Relaxed structures from a DFT study of C on Si's site near the interface of SiO2 on Si0.75Ge0.25(001) strained to Si

They can include metastable forms and reference structures, such as a clean host or a free molecule. Learned potentials proposed many of the starting structures, and made any amorphous part.

A periodic cell (CGe20H6O69Si112), relaxed in r2SCAN:
208
Lattice="10.8886 0 0 0 10.8886 0 0.5327 0.1803 30.2467" pbc="T T T"
O 2.805 8.203 0.142
O 8.307 2.725 0.238
Si 4.427 4.11 0.644
Si 1.651 7.103 0.59
Si 3.929 9.323 0.625
Si 1.305 1.279 0.682
Si 9.172 9.13 0.74
Si 7.245 1.573 0.769
Si 9.438 3.782 0.82
Si 7.465 7.403 0.755
Si 2.812 5.416 1.838
Si 5.579 8.216 1.941
Si 2.828 0.052 1.976
Si 8.327 5.541 1.964
Si 0.103 8.215 1.977
Si 5.69 2.78 2.079
Si 8.294 10.864 2.099
Si 10.915 2.584 2.157
Si 4.205 1.425 3.341
Si 1.481 4.072 3.303
Si 4.189 6.794 3.262
Si 6.997 4.181 3.411
Si 9.69 6.829 3.385
Si 1.463 9.579 3.355
Si 6.842 9.572 3.411
Si 9.593 1.299 3.537
Si 2.857 2.787 4.721
Si 2.858 8.199 4.667
Si 8.283 8.213 4.723
Ge 5.501 0.046 4.803
Si 8.298 2.786 4.801
Ge 0.128 5.426 4.763
Ge 5.518 5.474 4.757
Ge 0.111 10.846 4.857
Ge 1.507 6.87 6.143
Ge 1.496 1.432 6.17
Ge 6.908 1.447 6.199
Si 4.161 4.117 6.176
Si 9.641 4.096 6.202
Ge 6.92 6.877 6.163
Si 4.135 9.537 6.158
Si 9.587 9.512 6.211
Si 8.275 5.47 7.545
Si 5.519 2.799 7.574
Si 10.991 2.765 7.583
Si 2.837 5.495 7.565
Si 5.519 8.236 7.551
Si 10.973 8.19 7.563
Si 2.823 10.916 7.555
Si 8.271 10.926 7.573
Si 4.151 1.434 8.905
Si 1.47 4.128 8.923
Si 6.912 4.134 8.932
Si 9.607 6.834 8.921
Si 4.17 6.887 8.94
Si 1.448 9.566 8.916
Si 6.884 9.582 8.924
Si 9.61 1.417 8.951
Ge 5.495 0.073 10.302
Si 2.85 2.819 10.297
Si 8.264 2.798 10.326
Ge 10.946 5.443 10.324
Ge 5.53 5.496 10.328
Si 8.246 8.205 10.265
Si 2.814 8.258 10.315
Ge 10.975 10.919 10.338
Ge 1.496 1.482 11.713
Ge 6.85 1.48 11.74
Si 4.166 4.149 11.749
Ge 1.469 6.842 11.706
Si 9.565 9.519 11.668
Si 4.122 9.644 11.726
Si 9.581 4.115 11.778
Ge 6.905 6.891 11.762
Si 10.898 8.15 13.041
Si 8.201 10.882 12.998
Si 10.994 2.795 13.126
Si 2.847 5.507 13.144
Si 5.47 8.296 13.073
Si 2.846 0.156 13.158
Si 5.493 2.863 13.201
Si 8.237 5.476 13.184
Si 9.571 1.325 14.298
Si 1.384 9.566 14.256
Si 6.849 9.602 14.434
Si 1.491 4.156 14.519
Si 9.587 6.847 14.536
Si 4.145 6.984 14.49
Si 4.164 1.554 14.647
Si 6.852 4.193 14.634
Si 10.863 10.768 15.629
Si 8.326 2.668 15.732
Si 2.786 8.482 15.74
Si 8.214 8.269 15.799
Ge 5.646 0.157 15.911
Ge 10.969 5.471 15.927
Ge 5.571 5.811 16.003
Si 2.962 3.105 16.071
O 1.052 0.897 16.337
Si 10.006 3.616 17.004
O 1.798 7.984 16.981
Si 4.048 9.829 17.115
Si 7.375 1.153 17.211
Si 9.461 9.649 17.153
Si 3.931 4.8 17.343
Si 0.746 2.02 17.464
O 2.246 2.647 17.536
Ge 6.913 7.24 17.499
Si 1.267 6.614 17.644
O 8.422 10.848 17.736
H 3.155 10.758 17.862
O 2.645 5.697 17.976
O 6.769 2.11 18.402
H 9.584 3.923 18.385
O 10.108 8.675 18.361
O 4.892 4.102 18.483
Si 5.333 8.61 18.599
O 11.098 1.246 18.772
C 10.653 7.463 18.922
O 9.674 6.442 19.004
Si 6.276 3.498 19.095
O 7.493 4.588 19.102
Si 8.074 6.119 19.326
O 6.006 9.804 19.52
O 4.657 7.556 19.68
O 11.098 7.805 20.202
Si 10.917 1.055 20.357
O 5.892 3.104 20.6
O 0.664 10.482 20.7
O 9.345 1.001 20.789
O 7.914 6.364 20.941
O 4.732 0.74 21.034
Si 5.661 10.317 21.02
O 0.738 2.316 21.052
O 3.305 2.882 21.204
Si 10.892 9.089 21.219
Si 4.539 7.586 21.303
Si 4.78 2.303 21.447
O 9.322 9.393 21.542
O 3.058 7.063 21.688
O 7.056 10.718 21.715
O 1.59 4.761 21.766
O 4.859 9.115 21.773
Si 8.65 10.847 21.833
Si 1.852 3.143 21.87
O 5.595 6.611 22.031
Si 7.098 6.111 22.332
Si 2.398 5.895 22.599
O 0.733 8.745 22.613
O 7.076 4.55 22.789
O 5.275 2.505 22.972
O 8.943 0.496 23.329
O 3.605 5.11 23.344
O 1.738 2.587 23.381
O 7.709 6.974 23.566
Si 6.346 3.448 23.74
O 1.463 6.552 23.746
Si 0.695 7.954 24.018
H 2.174 3.056 24.099
O 7.438 2.461 24.401
O 10.071 7.652 24.448
Si 8.225 1.069 24.66
O 5.511 4.25 24.885
Si 4.082 5.011 24.88
Si 8.606 7.198 24.9
O 1.393 8.789 25.205
O 7.201 10.806 25.197
O 4.221 6.494 25.49
O 2.896 4.148 25.585
O 9.419 1.397 25.699
O 8.71 5.792 25.714
O 8.004 8.363 25.868
O 5.469 8.814 25.968
H 2.884 10.617 26.076
Si 6.916 9.536 26.169
O 0.796 2.73 26.371
Si 2.129 9.435 26.501
Si 4.556 7.622 26.602
Si 10.198 2.233 26.832
Si 2.084 3.572 26.861
O 3.171 8.311 27.095
O 9.348 3.585 27.167
Si 8.963 5.168 27.189
O 3.11 2.6 27.645
O 1.04 9.9 27.623
O 5.27 4.156 27.654
O 6.952 10.15 27.679
O 1.66 4.812 27.802
O 5.364 6.837 27.783
O 10.184 6.006 27.885
O 5.399 1.443 27.953
O 7.595 5.357 28.028
O 10.397 1.196 28.069
Si 4.587 2.807 28.266
Si 6.014 5.449 28.327
Si 6.165 0.225 28.72
Si 11.088 10.757 28.719
Si 0.582 5.536 28.765
O 9.985 9.785 29.417
O 1.354 6.75 29.508
O 5.088 10.205 29.526
H 7.709 7.343 29.568
O 7.213 0.934 29.719
O 10.911 4.457 29.825
O 1.14 0.341 29.945
O 4.482 3.092 29.858
O 5.782 5.364 29.937
H 2.372 2.504 30.054

A periodic cell (CGe20H6O69Si112), relaxed in r2SCAN:
208
Lattice="10.8886 0 0 0 10.8886 0 0.5327 0.1803 30.2467" pbc="T T T"
O 8.312 2.722 0.242
O 2.809 8.197 0.15
Si 4.405 4.12 0.646
Si 1.649 7.106 0.599
Si 3.928 9.32 0.633
Si 1.302 1.262 0.686
Si 9.161 9.125 0.742
Si 7.241 1.578 0.77
Si 9.443 3.779 0.826
Si 7.464 7.394 0.757
Si 2.802 5.414 1.848
Si 5.581 8.206 1.941
Si 2.829 0.043 1.983
Si 8.329 5.533 1.964
Si 0.1 8.215 1.977
Si 5.684 2.784 2.07
Si 8.288 10.86 2.096
Si 10.922 2.576 2.157
Si 4.214 1.415 3.336
Si 1.486 4.057 3.305
Si 4.196 6.781 3.263
Si 7.002 4.168 3.407
Si 9.698 6.817 3.381
Si 1.468 9.566 3.358
Si 6.848 9.558 3.408
Si 9.601 1.284 3.531
Si 2.867 2.77 4.717
Si 2.865 8.181 4.665
Si 8.291 8.197 4.717
Ge 5.508 0.032 4.796
Si 8.306 2.769 4.793
Ge 0.135 5.409 4.756
Ge 5.527 5.459 4.754
Ge 0.116 10.83 4.856
Ge 1.522 6.841 6.135
Si 4.15 9.515 6.149
Ge 1.511 1.409 6.163
Ge 6.923 1.423 6.19
Si 4.178 4.092 6.169
Si 9.656 4.074 6.19
Ge 6.936 6.856 6.156
Si 9.599 9.485 6.207
Si 8.295 5.445 7.533
Si 5.536 8.213 7.541
Si 10.988 8.155 7.55
Si 2.839 10.889 7.544
Si 11.007 2.742 7.572
Si 5.537 2.771 7.565
Si 2.855 5.465 7.556
Si 8.284 10.898 7.565
Si 4.173 1.399 8.893
Si 9.631 1.387 8.933
Si 1.493 4.094 8.914
Si 6.94 4.103 8.914
Si 9.629 6.799 8.914
Si 4.194 6.853 8.923
Si 1.47 9.524 8.894
Si 6.902 9.552 8.918
Si 2.874 2.776 10.284
Si 8.287 2.764 10.309
Ge 10.974 5.407 10.316
Ge 5.564 5.465 10.303
Si 2.837 8.219 10.294
Si 8.269 8.174 10.255
Ge 5.511 10.927 10.298
Ge 10.996 10.875 10.303
Si 9.592 9.492 11.65
Ge 1.527 1.407 11.681
Ge 6.878 1.446 11.726
Si 4.209 4.109 11.713
Ge 1.5 6.808 11.692
Ge 6.934 6.853 11.748
Si 4.141 9.593 11.714
Si 9.62 4.061 11.762
Si 10.935 8.134 13.019
Si 8.225 10.847 12.985
Si 11.023 2.699 13.088
Si 2.898 5.461 13.101
Si 5.496 8.255 13.062
Si 2.861 0.087 13.152
Si 5.521 2.824 13.183
Si 8.28 5.435 13.152
Si 9.602 1.254 14.312
Si 1.401 9.515 14.297
Si 1.569 4.039 14.416
Si 6.877 9.567 14.42
Si 9.634 6.816 14.488
Si 4.181 6.932 14.475
Si 4.199 1.48 14.612
Si 6.905 4.153 14.597
Si 8.369 2.642 15.72
Ge 11.077 5.393 15.746
Si 10.863 10.691 15.694
Si 8.249 8.229 15.765
Si 2.816 8.403 15.752
Ge 5.683 0.129 15.911
Si 3.012 3.012 16.027
Ge 5.647 5.767 15.961
O 1.018 0.871 16.371
Si 10.053 3.654 16.943
O 1.86 7.853 16.999
Si 4.078 9.786 17.099
Si 7.407 1.155 17.224
Si 9.412 9.583 17.211
Si 4.058 4.677 17.264
Si 0.751 2.028 17.471
O 2.271 2.612 17.497
Si 1.399 6.386 17.485
Ge 6.962 7.217 17.486
H 3.176 10.714 17.837
O 8.405 10.816 17.751
O 2.765 5.542 17.884
H 9.638 4.135 18.283
O 6.914 2.136 18.442
O 5.017 4.055 18.438
O 9.892 8.575 18.462
Si 5.378 8.613 18.604
O 11.162 6.582 18.667
O 11.077 1.297 18.791
Si 6.393 3.521 19.125
O 7.572 4.657 19.188
C 10.145 7.365 19.205
Si 8.193 6.211 19.381
O 6.006 9.836 19.527
O 4.697 7.565 19.681
Si 10.867 1.068 20.367
O 10.592 7.752 20.46
O 5.935 3.114 20.608
O 0.494 10.438 20.669
O 9.29 1.097 20.795
O 4.65 0.795 20.992
O 7.953 6.438 20.995
Si 5.604 10.385 21.005
O 0.766 2.271 21.084
O 3.319 2.979 21.18
Si 4.532 7.622 21.298
Si 10.674 9.133 21.338
Si 4.776 2.353 21.43
O 3.042 7.093 21.65
O 9.155 9.537 21.73
O 6.952 10.893 21.726
O 1.549 4.778 21.755
O 4.823 9.164 21.755
Si 8.541 0.138 21.88
Si 1.859 3.166 21.864
O 5.597 6.67 22.047
Si 7.095 6.159 22.363
Si 2.356 5.935 22.561
O 0.624 8.836 22.678
O 7.055 4.595 22.812
O 5.262 2.548 22.965
O 8.843 0.739 23.342
O 3.559 5.169 23.33
O 1.788 2.612 23.377
O 7.692 7.009 23.61
O 1.419 6.603 23.696
Si 6.291 3.513 23.767
Si 0.659 7.988 24.049
H 2.195 3.112 24.092
O 7.335 2.555 24.541
O 10.058 7.658 24.526
Si 8.144 1.167 24.727
O 5.441 4.333 24.881
Si 4.011 5.078 24.871
Si 8.581 7.222 24.948
O 1.399 8.792 25.23
O 7.165 10.839 25.201
O 4.136 6.554 25.497
O 2.835 4.193 25.567
O 9.35 1.435 25.767
O 8.67 5.814 25.759
O 7.98 8.399 25.899
O 5.444 8.842 25.968
H 2.855 10.654 26.084
Si 6.887 9.569 26.176
O 0.76 2.747 26.381
Si 2.114 9.468 26.52
Si 4.526 7.66 26.613
Si 10.169 2.261 26.878
Si 2.049 3.599 26.852
O 3.163 8.367 27.141
O 9.336 3.618 27.224
Si 8.939 5.195 27.232
O 3.09 2.634 27.623
O 1.011 9.927 27.628
O 5.256 4.174 27.656
O 6.927 10.179 27.684
O 1.63 4.838 27.794
O 5.345 6.854 27.772
O 10.157 6.04 27.925
O 5.366 1.459 27.962
O 10.388 1.223 28.111
O 7.571 5.378 28.07
Si 4.561 2.829 28.262
Si 5.986 5.47 28.335
Si 6.141 0.247 28.728
Si 11.064 10.766 28.738
Si 0.567 5.554 28.778
O 9.959 9.784 29.417
O 1.352 6.759 29.518
O 5.077 10.218 29.538
H 7.708 7.34 29.57
O 7.199 0.955 29.716
O 10.917 4.461 29.835
O 4.45 3.113 29.854
O 5.738 5.391 29.942
O 1.117 0.315 29.977
H 2.365 2.467 30.031

A periodic cell (CGe20H6O69Si112), relaxed in HSE06:
208
Lattice="10.8886 0 0 0 10.8886 0 0.5327 0.1803 30.2467" pbc="T T T"
O 2.822 8.188 0.175
O 8.317 2.717 0.271
Si 1.665 7.093 0.616
Si 1.307 1.26 0.705
Si 4.425 4.124 0.65
Si 3.94 9.311 0.651
Si 7.248 1.569 0.783
Si 9.447 3.773 0.848
Si 7.477 7.388 0.784
Si 9.175 9.121 0.758
Si 2.824 5.413 1.863
Si 2.826 0.026 1.996
Si 8.333 5.525 1.988
Si 0.107 8.201 1.988
Si 5.591 8.199 1.959
Si 5.686 2.773 2.076
Si 8.294 10.852 2.109
Si 0.043 2.575 2.173
Si 4.211 1.407 3.341
Si 1.499 4.054 3.314
Si 4.205 6.778 3.278
Si 7.003 4.156 3.417
Si 9.702 6.811 3.394
Si 1.471 9.55 3.37
Si 6.855 9.552 3.42
Si 9.605 1.279 3.54
Si 2.87 2.762 4.725
Si 2.87 8.171 4.676
Si 8.295 8.191 4.726
Si 8.307 2.761 4.799
Ge 0.141 5.402 4.765
Ge 5.529 5.449 4.763
Ge 5.506 10.913 4.802
Ge 0.117 10.82 4.862
Ge 1.526 6.832 6.146
Ge 1.51 1.403 6.169
Ge 6.921 1.416 6.195
Si 4.177 4.084 6.176
Si 9.655 4.066 6.196
Ge 6.936 6.849 6.164
Si 4.147 9.507 6.158
Si 9.598 9.48 6.215
Si 8.293 5.435 7.537
Si 5.531 8.203 7.547
Si 2.835 10.879 7.549
Si 11.002 2.733 7.577
Si 5.534 2.764 7.568
Si 2.854 5.451 7.565
Si 10.99 8.152 7.552
Si 8.28 10.891 7.569
Si 4.168 1.391 8.891
Si 9.621 1.381 8.936
Si 1.493 4.077 8.919
Si 6.933 4.095 8.916
Si 4.184 6.846 8.929
Si 9.631 6.795 8.905
Si 1.462 9.522 8.903
Si 6.897 9.544 8.918
Si 8.27 8.166 10.241
Si 2.862 2.748 10.29
Si 8.279 2.758 10.31
Ge 5.549 5.449 10.305
Ge 10.975 5.406 10.304
Si 2.831 8.216 10.299
Ge 5.503 10.921 10.296
Ge 10.979 10.87 10.313
Ge 1.513 1.385 11.706
Ge 6.867 1.437 11.726
Si 4.19 4.084 11.713
Si 9.62 4.066 11.744
Ge 1.488 6.808 11.694
Ge 6.937 6.845 11.723
Si 9.572 9.483 11.657
Si 4.133 9.592 11.716
Si 10.909 8.124 13.025
Si 5.515 8.255 13.028
Si 8.204 10.836 12.995
Si 11.014 2.719 13.084
Si 2.883 5.448 13.089
Si 8.28 5.434 13.126
Si 5.5 2.801 13.183
Si 2.831 10.93 13.182
Si 9.593 1.268 14.282
Si 1.386 9.446 14.349
Si 1.522 4.081 14.433
Si 4.212 6.915 14.404
Si 6.85 9.561 14.437
Si 6.914 4.145 14.547
Si 9.598 6.82 14.492
Si 4.154 1.466 14.609
Si 8.342 2.637 15.69
Si 10.866 10.73 15.658
Ge 11.024 5.431 15.809
Si 2.743 8.169 15.752
Si 8.239 8.243 15.794
Ge 5.692 5.772 15.886
Ge 5.558 10.941 15.931
Si 2.987 3.038 16
O 1.037 0.884 16.343
Si 10.027 3.63 16.956
Si 3.922 9.64 17.111
Si 7.308 1.159 17.172
Si 4.089 4.713 17.174
Si 1.634 6.649 17.178
Si 9.395 9.692 17.171
Si 0.759 2.037 17.445
O 2.265 2.648 17.475
Ge 6.906 7.231 17.484
O 2.861 5.687 17.743
O 8.356 10.878 17.697
H 3.007 10.574 17.821
H 9.601 4 18.317
O 0.786 7.458 18.342
O 6.81 2.123 18.394
O 4.988 4.094 18.391
O 9.863 8.845 18.539
Si 5.316 8.598 18.614
O 11.109 1.3 18.772
O 9.675 6.564 18.98
C 10.501 7.7 19.035
Si 6.334 3.514 19.078
O 7.558 4.598 19.113
Si 8.086 6.149 19.326
O 5.936 9.861 19.476
O 4.729 7.551 19.738
O 10.857 7.944 20.343
Si 10.898 1.167 20.358
O 5.889 3.149 20.572
O 9.323 1.146 20.779
O 0.614 10.6 20.762
O 7.899 6.391 20.937
O 4.668 0.817 20.993
O 0.73 2.44 21.011
Si 5.619 10.409 20.971
O 3.301 2.99 21.201
Si 4.572 7.657 21.35
Si 10.807 9.248 21.329
Si 4.762 2.374 21.423
O 7.007 10.88 21.628
O 1.581 4.869 21.742
O 3.079 7.163 21.719
O 9.259 9.578 21.668
Si 8.584 0.15 21.834
Si 1.839 3.253 21.845
O 4.872 9.202 21.766
O 5.625 6.714 22.121
Si 7.119 6.158 22.355
Si 2.377 5.995 22.591
O 0.686 8.888 22.69
O 7.055 4.599 22.814
O 5.269 2.562 22.946
O 8.828 0.723 23.316
O 1.699 2.684 23.346
O 3.556 5.191 23.353
O 7.795 6.993 23.569
O 1.431 6.649 23.722
Si 6.294 3.514 23.761
H 2.125 3.139 24.076
Si 0.695 8.047 24.063
O 7.334 2.546 24.519
O 10.094 7.738 24.546
Si 8.149 1.164 24.705
O 5.439 4.319 24.88
Si 4.016 5.074 24.887
Si 8.628 7.243 24.934
O 1.441 8.851 25.237
O 7.177 10.843 25.206
O 4.152 6.541 25.524
O 2.837 4.191 25.577
O 9.364 1.45 25.728
O 8.734 5.842 25.754
O 7.976 8.4 25.873
O 5.452 8.836 25.981
Si 6.893 9.57 26.174
H 2.899 10.677 26.152
O 0.779 2.729 26.388
Si 4.539 7.654 26.63
Si 2.144 9.486 26.551
Si 10.177 2.256 26.857
Si 2.06 3.589 26.86
O 9.357 3.622 27.199
Si 8.967 5.201 27.221
O 3.178 8.363 27.152
O 3.11 2.636 27.628
O 5.285 4.162 27.664
O 1.03 9.926 27.653
O 6.926 10.179 27.683
O 1.629 4.814 27.811
O 5.356 6.845 27.786
O 10.175 6.029 27.944
O 5.371 1.454 27.992
O 7.588 5.384 28.039
O 10.372 1.201 28.079
Si 4.575 2.83 28.274
Si 6.01 5.463 28.335
Si 6.153 0.24 28.743
Si 11.062 10.769 28.741
Si 0.578 5.538 28.798
O 9.971 9.783 29.435
O 1.377 6.732 29.538
H 7.727 7.322 29.599
O 5.101 10.209 29.564
O 7.212 0.947 29.728
O 4.448 3.131 29.859
O 10.918 4.46 29.86
O 5.776 5.376 29.943
O 1.097 0.352 29.976
H 2.409 2.458 30.07

A periodic cell (CGe20H6O69Si112, charge -1, net moment 1 μB), relaxed in HSE06:
208
Lattice="10.8886 0 0 0 10.8886 0 0.5327 0.1803 30.2467" pbc="T T T"
O 2.831 8.198 0.165
O 8.327 2.725 0.266
Si 1.678 7.105 0.628
Si 1.323 1.272 0.716
Si 4.436 4.131 0.666
Si 3.948 9.316 0.664
Si 7.261 1.579 0.797
Si 7.493 7.399 0.803
Si 9.187 9.13 0.772
Si 9.453 3.777 0.863
Si 2.834 5.421 1.872
Si 2.835 0.031 2.006
Si 8.346 5.529 2
Si 0.116 8.21 2
Si 5.598 8.208 1.968
Si 5.698 2.782 2.089
Si 8.304 10.857 2.119
Si 0.05 2.577 2.182
Si 4.218 1.417 3.348
Si 1.511 4.056 3.318
Si 4.212 6.79 3.286
Si 7.016 4.164 3.43
Si 9.711 6.819 3.404
Si 1.483 9.555 3.382
Si 6.865 9.556 3.429
Si 9.609 1.288 3.552
Si 2.879 2.768 4.725
Si 2.879 8.175 4.679
Si 8.304 8.196 4.722
Si 8.313 2.768 4.804
Ge 0.144 5.399 4.769
Ge 5.534 5.454 4.769
Ge 5.508 10.914 4.806
Ge 0.121 10.823 4.868
Ge 1.52 1.41 6.175
Ge 6.927 1.421 6.201
Si 4.181 4.087 6.181
Si 9.658 4.065 6.205
Ge 1.534 6.834 6.151
Ge 6.947 6.859 6.171
Si 4.149 9.506 6.164
Si 9.6 9.479 6.218
Si 8.296 5.431 7.537
Si 5.529 8.204 7.548
Si 10.987 8.15 7.548
Si 2.838 10.874 7.549
Si 11 2.732 7.578
Si 5.531 2.765 7.568
Si 2.857 5.445 7.565
Si 8.281 10.885 7.566
Si 4.166 1.392 8.889
Si 9.617 1.382 8.93
Si 1.496 4.073 8.917
Si 6.937 4.09 8.911
Si 4.181 6.847 8.925
Si 9.627 6.798 8.902
Si 1.466 9.516 8.896
Si 6.901 9.54 8.916
Si 8.268 8.162 10.235
Si 2.859 2.742 10.287
Si 8.278 2.754 10.302
Ge 5.542 5.441 10.297
Ge 10.969 5.4 10.296
Si 2.828 8.213 10.291
Ge 5.499 10.916 10.29
Ge 10.97 10.859 10.303
Ge 1.506 1.377 11.699
Ge 6.868 1.434 11.723
Si 4.184 4.076 11.709
Si 9.614 4.059 11.738
Ge 1.486 6.804 11.689
Ge 6.932 6.84 11.717
Si 9.565 9.474 11.655
Si 4.125 9.587 11.711
Si 10.901 8.116 13.017
Si 5.505 8.249 13.019
Si 8.201 10.825 12.988
Si 11.004 2.713 13.073
Si 2.877 5.437 13.081
Si 8.272 5.424 13.116
Si 5.49 2.792 13.175
Si 2.823 10.92 13.173
Si 9.588 1.261 14.275
Si 1.379 9.437 14.341
Si 1.515 4.072 14.422
Si 4.203 6.908 14.394
Si 6.842 9.553 14.429
Si 6.907 4.135 14.537
Si 9.589 6.812 14.481
Si 4.144 1.459 14.599
Si 10.856 10.72 15.649
Si 8.332 2.626 15.681
Si 2.733 8.16 15.745
Ge 11.014 5.421 15.797
Si 8.23 8.234 15.784
Ge 5.682 5.763 15.877
Ge 5.548 10.933 15.923
Si 2.978 3.03 15.987
O 1.027 0.863 16.356
Si 10.016 3.621 16.945
Si 3.914 9.629 17.106
Si 7.299 1.149 17.165
Si 4.08 4.705 17.163
Si 1.625 6.638 17.167
Si 9.384 9.682 17.16
Si 0.752 2.033 17.436
O 2.257 2.642 17.468
Ge 6.898 7.223 17.474
O 2.852 5.677 17.741
O 8.346 10.867 17.697
H 3.006 10.557 17.832
H 9.596 3.989 18.31
O 0.78 7.449 18.339
O 6.806 2.114 18.394
O 4.977 4.084 18.386
O 9.856 8.836 18.535
Si 5.311 8.589 18.607
O 11.11 1.314 18.781
O 9.669 6.557 18.983
C 10.495 7.693 19.027
Si 6.325 3.507 19.069
O 7.549 4.592 19.115
Si 8.077 6.146 19.317
O 5.932 9.851 19.478
O 4.727 7.547 19.743
O 10.854 7.941 20.34
Si 10.894 1.168 20.359
O 5.881 3.147 20.567
O 9.319 1.143 20.781
O 0.609 10.599 20.761
O 7.894 6.39 20.933
O 4.668 0.812 20.998
O 0.723 2.432 21.036
Si 5.618 10.402 20.969
O 3.295 2.978 21.21
Si 10.806 9.244 21.323
Si 4.761 2.371 21.422
Si 4.571 7.654 21.351
O 7.005 10.873 21.63
O 1.581 4.865 21.749
O 3.079 7.16 21.724
O 9.258 9.574 21.67
Si 8.583 0.145 21.834
O 4.869 9.2 21.77
Si 1.837 3.249 21.858
O 5.624 6.715 22.128
Si 7.121 6.159 22.352
Si 2.377 5.993 22.597
O 0.689 8.886 22.684
O 7.057 4.599 22.812
O 5.271 2.562 22.945
O 8.828 0.719 23.317
O 1.702 2.693 23.364
O 3.555 5.191 23.36
O 7.8 6.991 23.568
O 1.427 6.649 23.725
Si 6.296 3.515 23.758
H 2.111 3.166 24.093
Si 0.697 8.052 24.061
O 7.339 2.547 24.514
O 10.094 7.752 24.543
Si 8.157 1.168 24.707
O 5.443 4.32 24.877
Si 4.022 5.079 24.894
Si 8.631 7.247 24.935
O 1.448 8.857 25.229
O 7.186 10.849 25.214
O 4.167 6.55 25.519
O 2.844 4.201 25.588
O 9.378 1.464 25.719
O 8.747 5.849 25.754
O 7.976 8.404 25.872
O 5.457 8.845 25.989
H 2.909 10.676 26.143
Si 6.899 9.578 26.186
O 0.789 2.738 26.392
Si 2.148 9.49 26.549
Si 4.547 7.659 26.634
Si 10.187 2.263 26.859
Si 2.07 3.597 26.875
O 3.18 8.363 27.146
O 9.364 3.628 27.194
Si 8.979 5.209 27.226
O 3.123 2.641 27.632
O 1.034 9.937 27.642
O 5.296 4.168 27.665
O 6.936 10.187 27.691
O 1.637 4.82 27.822
O 5.362 6.847 27.786
O 10.189 6.035 27.942
O 5.381 1.458 27.995
O 7.596 5.393 28.034
O 10.376 1.203 28.072
Si 4.589 2.836 28.285
Si 6.019 5.466 28.344
Si 11.076 10.779 28.746
Si 6.162 0.247 28.758
Si 0.586 5.547 28.814
O 9.992 9.794 29.443
O 1.387 6.741 29.544
H 7.739 7.33 29.618
O 5.11 10.214 29.569
O 7.222 0.96 29.734
O 4.464 3.14 29.864
O 10.917 4.467 29.864
O 5.787 5.38 29.946
O 1.129 0.376 29.956
H 2.419 2.481 30.089
